Simulation summary

- InSc3N4 (Pm), on the lattice of InGa3N4: DFT (PBEsol) nearest-neighbor distance averaged over all atoms 1.985 angstrom, average of the 4 shortest interatomic distances from the Sc site 1.985 angstrom
- trigonal Cd<sub>2</sub>Hg<sub>2</sub>S<sub>3</sub>Se (P3m1), +2% equibiaxial strain in (10-10), other strain components zero: DFT (PBE) nearest-neighbor distance averaged over all atoms 2.626 angstrom, minimum distance from Hg to its nearest neighbors 2.628 angstrom, d<sub>max</sub> from Hg to its first coordination shell 2.756 angstrom
- trigonal CaZnO<sub>2</sub> (P3m1), lattice fixed to that of CdZnO<sub>2</sub>: DFT (PBE) nearest-neighbor distance averaged over all atoms 2.062 angstrom, average of the 4 shortest interatomic distances from the Ca site 2.197 angstrom
- BiSbS3, sheet, -0.8% biaxial strain in its plane: DFT (PBE) nearest-neighbor distance averaged over all atoms 2.748 angstrom, thickness between the outermost atoms 6.635 angstrom, minimum distance from Bi to its nearest neighbors 2.730 angstrom, d<sub>max</sub> from Bi to its first coordination shell 2.983 angstrom
- rhombohedral PbSiCSn (R3m), lattice fixed to that of GeSiCSn: rev-vdW-DF2 nearest-neighbor distance averaged over all atoms 2.185 angstrom, mean first-shell distance at the Pb site 2.732 angstrom
- trigonal Cd<sub>6</sub>S<sub>5</sub>Te (P3m1), -2.25% equibiaxial strain in (0001), other strain components zero: DFT (PBEsol) nearest-neighbor distance averaged over all atoms 2.511 angstrom, minimum distance from Cd to its nearest neighbors 2.464 angstrom, d<sub>max</sub> from Cd to its first coordination shell 2.767 angstrom
- trigonal Ba<sub>2</sub>TiVS<sub>6</sub> (P-3m1), +1.5% equibiaxial strain in (11-20), other strain components zero: DFT-LDA nearest-neighbor distance averaged over all atoms 2.542 angstrom, minimum distance from Ti to its nearest neighbors 2.396 angstrom, d<sub>max</sub> from Ti to its first coordination shell 2.402 angstrom
- cubic Al<sub>4</sub>AsP<sub>3</sub> (P-43m), +1.5% equibiaxial strain in (111), other strain components zero: DFT (PBEsol) nearest-neighbor distance averaged over all atoms 2.402 angstrom, minimum distance from As to its nearest neighbors 2.448 angstrom, d<sub>max</sub> from As to its first coordination shell 2.462 angstrom